DFT results

We ran rev-vdW-DF2 on the band of the symmetric C-H stretch of CH3 bonded to N (6 modes per cell) at the reacting site after the step O-H* + Mo(NMe2)4 → O-Mo(NMe2)3* + HNMe2 on alpha-cristobalite SiO2 (101) surface carrying 4.9 × 10¹⁴ single silanols/cm² (1.6 nm² cell) (remark: the product may have lower forms) and found that its average interatomic distance in the bonds that stretch is 1.108 Å.